Simulation summary

amorphous In-Ga-Zn oxide (In:Ga:Zn = 4:1:1), O atom (neighbours Ga at 1.83 Å (which has 4 O), In at 2.08 Å (6 O), In at 2.12 Å (5 O); 2.74 Å from the defect) at interstitial H (charge -1; as H on metal; nearest metals Zn at 1.6 Å, In at 2.4 Å, Ga at 2.9 Å, In at 3.0 Å and In at 3.0 Å) | r2SCAN (remark: not checked against measurements; a learned potential made the glass; usually not the lowest form at this charge; without the cell's charged background, about 0.2 eV higher per unit of positive charge; with the core hole its sign may differ) | initial-state oxygen 1s core-electron binding energy minus its mean value in the film without defects -0.34 eV | initial-state O 1s core-level shift (CLS) from the same atom's binding energy in the pristine structure -0.68 eV
amorphous indium zinc oxide with an atomic In:Zn ratio of 1:2, O atom (bonded to 3 In and 1 Zn; 3.86 Å from the defect) at interstitial H (charge -1; as H on metal; nearest metals Zn at 1.9 Å, In at 1.9 Å, Zn at 1.9 Å, Zn at 3.2 Å and Zn at 3.2 Å) | r2SCAN (remark: not checked against measurements; a learned potential made the glass; usually not the lowest form at this charge; includes a lasting rearrangement of the glass; without the cell's charged background, about 0.2 eV higher per unit of positive charge; with the core hole its sign may differ) | initial-state oxygen 1s core-electron binding energy minus its mean value in the film without defects -0.23 eV | initial-state O 1s core-level shift (CLS) from the same atom's binding energy in the pristine structure -0.07 eV